| formula | symmetry | system | method | remark | result |
|---|---|---|---|---|---|
| ordered PbSe0.5Te0.5 | Pmm2 | - | LDA | without LO-TO splitting | ω_max(Γ) 95 cm-1 |
| PbSnSe2 | P4/mmm | +0.8% equibiaxial strain in (001) | r²SCAN | - | (001) out-of-plane strain -0.166 % |
| MnAl | P4/mmm | P = 15 GPa | PBEsol | - | cell volume per atom 11.5 Å³ per atom |
| Sc4InSnC2 | P-6m2 | - | r2SCAN+SOC | - | electronic density of states near the Fermi level (within about 0.2 eV) 0.309 states/eV per atom |
| TiAg3 | P63/mmc | +2% biaxial strain in the (0001) plane | HSE06 | doubtful | cell volume per atom 18.2 Å³ per atom |
| InSb3Se2Te4 | R3m | on the lattice of BiSb3Se2Te4 | vdW-DF-cx | - | calculated smallest valence-to-conduction band gap at the same k-point 0.261 eV |
| Ta2TiFe3Co3Si3 | Imm2 | - | TM | doubtful: it includes the strain energy of another functional's geometry | enthalpy of formation -0.59 eV/atom |
| SrNbF7 | P21/m | - | PBEsol | - | harmonic mean of the directional hole effective masses 3.953 m_0; modulus of rigidity (Hill average) 26.98 GPa; E_Hill 69.41 GPa; ω_max(Γ) of the simulation cell 635.1 cm-1; Poisson's ratio from the Hill-averaged bulk and shear moduli 0.286; v_L (polycrystal) 4.513 km/s |
| WRuSi2 | P-6m2 | - | r²SCAN | - | D_calc 9.853 g/cc; average nearest-neighbor distance 2.435 angstrom; a 3.200 angstrom; c lattice constant 6.483 angstrom; mean bond length between the Ru site and its 6 nearest neighbours 2.412 angstrom |
| MgLaNi2Ga2 | P-3m1 | - | PET-OMat-S (machine-learned potential) | without LO-TO splitting | ω_max(Γ) 293 cm-1 |
| SrPd2GaP | I4mm | - | r2SCAN-L | - | cell volume per atom 19.0 Å³ per atom |
| Cd3SeTe2 | I-4m2 | - | PBEsol | - | cell volume per atom 32.1 Å³ per atom |
| RbCl2 | I4/mmm | in the CsCl2 lattice | PBEsol | without LO-TO splitting | ω_max(Γ) 366 cm-1 |
| ordered MgSe0.5Te0.5 | I-42d | -0.75% equibiaxial strain in (100) | PBEsol | - | E_strain 0.405 meV atom⁻¹; average in-plane stress (tensile positive) -0.284 GPa |
| CaB2HfO6 | R-3c | -3.6% equibiaxial strain in (0001) | r²SCAN | without LO-TO splitting | ω_max(Γ) 1295 cm-1 |
| MgCd2S3 | P-3m1 | biaxially strained by +4.5% in the (0001) plane, cell otherwise fixed | r²SCAN | - | ε(0) 50.4 |
| Ca3AlGa2Si2TaO14 | C2 | - | LDA | doubtful: it includes the strain energy of another functional's geometry | enthalpy of formation -3.16 eV/atom |
| Au4CuIn | C2/m | - | PET-OMat-S (machine-learned potential) | - | softest optical mode frequency at q = 0 (negative if unstable) 46.02 cm-1 |
| BaBe2P2 | P-3m1 | - | r²SCAN | - | enthalpy of formation -0.71 eV/atom |
| AlAsO4 | I-4 | on the lattice of AlPO4 | r²SCAN | - | modulus of rigidity (Hill average) 18.19 GPa; E_Hill 45.36 GPa; elastic constant C11 64.27 GPa; elastic constant C12 -5.01 GPa; elastic constant C13 26.15 GPa |
| CaNaSCl | R3m | - | LDA | - | calculated VBM–CBM gap 3.11 eV |
| BaMgPH | P63mc | - | PET-OMat-S+D3(BJ) (machine-learned potential) | - | incompressibility 44 GPa |
| Ga4PAsSb2 | P3m1 | - | PBEsol | - | incompressibility 61 GPa |
| ordered KSe0.5S0.5 | P63mc | +3% equibiaxial strain in (0001) | PBEsol | - | cell volume per atom 32.1 Å³ per atom |